Calculated properties

| Compound | Symmetry | Case | Method | Remark | ⁹¹Zr isotropic hyperfine coupling constant [MHz] |
|---|---|---|---|---|---|
| monoclinic ZrO2 | P21/c | Cl on O's site next to a vacancy of O, charge -2, spin 1/2, on the O site with 4 Zr at a mean 2.21 Å and the O site with 3 Zr at a mean 2.09 Å, about C1 symmetry, nucleus: Zr with 6 O at 2.06 to 2.26 Å, 3.47 Å from the atom with the most spin | DD-PBE0 on HSE06 geometries | hardly checked against measurements for such a metal; much of the isotropic part may be the PAW potential's error; the isotropic part is numerically unsure by about 3 MHz; the orbital term is left out, and may be large; the isotropic part lacks core polarization | -12.3 |